DFT results

We ran r²SCAN on inverse Heusler Mn₂NiGa (space group F4̄3m, #216) and found that its K0 is 121 GPa.
We ran r²SCAN on Zr₄InC₂ (space group R3̄m, #166) and found that its K0 is 127 GPa.
When ZrOTe (space group P4/nmm, #129) is calculated with r2SCAN+rVV10, the K0 is 56 GPa.
We ran r²SCAN on Mg2CrGa3 (space group Cmcm) and found that its K0 is 70 GPa.
When CaLaPd4Al2 (space group P-6m2) is calculated with r²SCAN, the K0 is 74 GPa.
We ran r2SCAN+rVV10 on C8H8O4F2 (space group P-1) and found that its K0 is 17 GPa.
When YCoSi₂ (space group Cmcm, #63) is calculated with r²SCAN, the K0 is 133 GPa.
When Sc₄AlGe₇ (space group I4̄m2, #119) is calculated with r²SCAN, the K0 is 86 GPa.